Mg<sub>2</sub>CdO<sub>3</sub> (magnesium cadmium oxide) in Immm by DFT (r2SCAN) => theoretical smallest direct gap 3.277 eV
HfFeIrIn intermetallic in F-43m, (110) in-plane biaxial strain of -2.4% by hybrid DFT (HSE06) (remark: doubtful) => theoretical smallest direct gap 0.559 eV
ordered Cs<sub>2</sub>S<sub>0.5</sub>Se<sub>0.5</sub> in R-3m by hybrid DFT (HSE06) => theoretical smallest direct gap 3.182 eV
KMg<sub>4</sub>Sb<sub>3</sub> (potassium magnesium antimonide) in R-3m by hybrid DFT (HSE06) => theoretical smallest direct gap 1.363 eV
MgTiRhIn intermetallic in F-43m by DFT-PBEsol => theoretical smallest direct gap 1.168 eV
YScIn2N4 in R3m by hybrid DFT (HSE06) => theoretical smallest direct gap 2.481 eV
Al<sub>2</sub>B<sub>4</sub>N<sub>3</sub>P<sub>3</sub> in C222, +1.5% uniaxial strain parallel to [100] by DFT (r2SCAN) => theoretical smallest direct gap 0.936 eV
SrPb<sub>2</sub>Br<sub>5</sub>Cl in Cm by hybrid DFT (HSE06) => theoretical smallest direct gap 4.354 eV
SnPb3F4Br4 in Cm, -0.8% uniaxial strain along [010] by DD-RSH-CAM+SOC => theoretical smallest direct gap 3.465 eV
Ge<sub>3</sub>Si<sub>6</sub>C in Cm, -1.5% uniaxial strain parallel to [001] by HISS => theoretical smallest direct gap 1.232 eV, energy relative to the unstrained cell 3.033 meV/atom, uniaxial stress, positive in tension -3.510 GPa
TeSe<sub>2</sub> in C2/m, -1% uniaxial strain parallel to [001] by r2SCANh => theoretical smallest direct gap 1.269 eV
Na<sub>2</sub>SnGeCl<sub>6</sub> in R3, uniaxial [1-100] strain of -1.5%, laterally clamped by PBEsol0 => theoretical smallest direct gap 5.270 eV
Al<sub>2</sub>In<sub>2</sub>PAsSb<sub>2</sub> in Cm, uniaxial [100] strain of -1.5%, laterally clamped by HISS => theoretical smallest direct gap 0.862 eV, energy relative to the unstrained cell 2.509 meV/atom, uniaxial stress, positive in tension -1.964 GPa
GaBiSbInO<sub>6</sub> in R3, under 2 GPa by evGW@r2SCAN => theoretical smallest direct gap 4.731 eV
InAl<sub>2</sub>P<sub>3</sub> (indium aluminum phosphide) in P3m1, under 1 GPa by HSE03 => theoretical smallest direct gap 2.637 eV
Mg<sub>3</sub>Nb<sub>2</sub>O<sub>8</sub> (magnesium niobium oxide) in R-3m, with the lattice vectors of Mg<sub>3</sub>V<sub>2</sub>O<sub>8</sub> by hybrid DFT (HSE06) => theoretical smallest direct gap 5.983 eV